CuGa4Al [I4/mcm] by DFT (r2SCAN) → ε2^inter(3 eV) 12, ε2^inter(5 eV) 3.6
LaRh5Ge2 [Immm] by DFT (r2SCAN) → ε2^inter(3 eV) 14, ε2^inter(5 eV) 7.1
Fe4Ni3Si [Immm] by DFT (r2SCAN) → ε2^inter(0.5 eV) 70, ε2^inter(0.75 eV) 40, ε2^inter(1 eV) 29, ε2^inter(1.25 eV) 30, ε2^inter(1.5 eV) 26, ε2^inter(2 eV) 22
ScAlSn [Cmcm] by DFT (r2SCAN) → ε2^inter(3 eV) 14, ε2^inter(5 eV) 12
AcAg2 [P6/mmm] by DFT (r2SCAN) → ε2^inter(0.5 eV) 40, ε2^inter(0.75 eV) 38, ε2^inter(1 eV) 44, ε2^inter(1.25 eV) 43, ε2^inter(1.5 eV) 24, ε2^inter(2 eV) 7.4
RhPdB [C2/m] by DFT (r2SCAN) → ε2^inter(0.5 eV) 61, ε2^inter(0.75 eV) 52, ε2^inter(1 eV) 40, ε2^inter(1.25 eV) 35, ε2^inter(1.5 eV) 25, ε2^inter(2 eV) 19
Sr2Ag3Zn [Fmmm] by DFT (r2SCAN) → ε2^inter(3 eV) 4.4, ε2^inter(5 eV) 3.2
LaY3Al8 [P3m1] by DFT (r2SCAN) → ε2^inter(0.5 eV) 79, ε2^inter(0.75 eV) 46, ε2^inter(1 eV) 35, ε2^inter(1.25 eV) 28, ε2^inter(1.5 eV) 25, ε2^inter(2 eV) 28
RhPdSb [P4/nmm] by DFT (r2SCAN) → ε2^inter(3 eV) 12, ε2^inter(5 eV) 5.6
Sc3PdO [I4/mcm] by DFT (r2SCAN) → ε2^inter(0.5 eV) 38, ε2^inter(0.75 eV) 17, ε2^inter(1 eV) 19, ε2^inter(1.25 eV) 17, ε2^inter(1.5 eV) 13, ε2^inter(2 eV) 12
Sr2Pd3AuGe4 [P-4m2] by DFT (r2SCAN) → ε2^inter(3 eV) 5.3, ε2^inter(5 eV) 6.9
ZrTiW4 [F-43m] by DFT (r2SCAN) → ε2^inter(0.5 eV) 15, ε2^inter(0.75 eV) 23, ε2^inter(1 eV) 32, ε2^inter(1.25 eV) 38, ε2^inter(1.5 eV) 35, ε2^inter(2 eV) 35